{"compound": "HfO2", "space_group": "Pbcn", "system": "(100) surface, 9.8 Å film", "method": "HSEsol+SOC", "remark": "doubtful: it includes the strain energy of another functional's geometry", "E_surf [J/m²]": 2.00}
{"compound": "(100) Hf₄Rh₃Zn surface", "space_group": "I4/mmm", "system": "11.6 Å slab", "method": "r²SCAN", "remark": "doubtful: the cells may differ in a second way, such as a distortion that only some of them made, so their differences needn't come from the stated change", "E_surf [J/m²]": 1.63}
{"compound": "(110) vanadium mononitride surface", "space_group": "I4₁md", "system": "4.7 Å slab", "method": "r²SCAN", "E_surf [J/m²]": 3.32}
{"compound": "(010) Sc₃CoCu₂ surface", "space_group": "Cmmm", "system": "20.2 Å slab", "method": "LDA", "remark": "doubtful: it includes the strain energy of another functional's geometry", "E_surf [J/m²]": 1.44}
{"compound": "(11-20) Ti₂GaN surface", "space_group": "R3m", "system": "5.9 Å slab", "method": "LDA", "remark": "doubtful: it includes the strain energy of another functional's geometry", "E_surf [J/m²]": 2.44}
{"compound": "(101) V₃Mo₂Rh surface", "space_group": "P4/mmm", "system": "5.7 Å slab", "method": "HSE06", "remark": "doubtful: it includes the strain energy of another functional's geometry", "E_surf [J/m²]": 3.11}
{"compound": "(001) NbVB surface", "space_group": "I4/mmm", "system": "19.5 Å slab", "method": "r²SCAN+D3(BJ)", "E_surf [J/m²]": 3.75}
{"compound": "(110) PbCO₂Cl surface", "space_group": "C2/m", "system": "12.4 Å slab", "method": "BLYP", "remark": "doubtful: it includes the strain energy of another functional's geometry", "E_surf [J/m²]": 0.05}
{"compound": "(110) MoMn₂Al surface", "space_group": "Fm-3m", "system": "4.1 Å slab", "method": "PBEsol+SOC", "remark": "doubtful: it includes the strain energy of another functional's geometry", "E_surf [J/m²]": 2.17}
{"compound": "ScPd7Ga2", "space_group": "I4/mmm", "system": "(100) surface, 4.0 Å film", "method": "vdW-DF", "remark": "doubtful: it includes the strain energy of another functional's geometry", "E_surf [J/m²]": 1.25}
{"compound": "(110) zircon-type scandium vanadate surface", "space_group": "I4₁/amd", "system": "12.0 Å slab", "method": "HSE06", "E_surf [J/m²]": 0.74}
{"compound": "(10-10) Mg₃Ir₂PdIn₃ surface", "space_group": "P-62m", "system": "19.9 Å slab", "method": "PBEsol", "E_surf [J/m²]": 1.40}
{"compound": "(11-20) NbAuAl surface", "space_group": "P-6m2", "system": "8.7 Å slab", "method": "MS-B86bl", "remark": "doubtful: it includes the strain energy of another functional's geometry", "E_surf [J/m²]": 1.72}
{"compound": "(10-10) PbSnS₂ surface", "space_group": "P-3m1", "system": "11.9 Å slab", "method": "r²SCAN+rVV10+SOC", "remark": "doubtful: it includes the strain energy of another functional's geometry", "E_surf [J/m²]": 0.34}
{"compound": "(11-20) HfZr₂N surface", "space_group": "R-3m", "system": "4.8 Å slab", "method": "PBEsol", "E_surf [J/m²]": 2.08}
{"compound": "Sr2Ta2O7", "space_group": "C2/m", "system": "(110) surface, 16.7 Å film", "method": "r²SCAN+D3(BJ)", "E_surf [J/m²]": 0.75}